Calculated properties

[r2SCAN+rVV10] rearranged OH-bearing amorphous Ta2O5 surface at an adsorbed HF coverage of 0.8 nm⁻², surface unit cell of 1.27 nm² (remark: one patch of a glass that a learned potential made): mean Bader charge before the modification (surface Ta bonded to 1 F of the added atoms) = 2.96 e, mean Bader charge after the modification (surface Ta bonded to 1 F of the added atoms) = 3.09 e, mean length of the intact back bonds to O before the modification (surface Ta bonded to 1 F of the added atoms) = 1.958 Å, mean length of the intact back bonds to O after the modification (surface Ta bonded to 1 F of the added atoms) = 2.021 Å
[HISS] absorbed moisture (a single H2O, molecular or as two -OH groups) in InGaZnO4 quenched to the amorphous state at 270 K/ps, at a site beside a void where it rests at charge 0 as two hydroxyls, with O bonded to Ga at 1.85 Å, In at 2.09 Å, and O bonded to Zn at 1.96 Å, Zn at 2.01 Å, Zn at 2.15 Å (remark: a learned potential made the glass; not checked against measurements, and a related check on crystals missed; one site in one model): energy as two hydroxyls less that as the whole molecule = -1.51 eV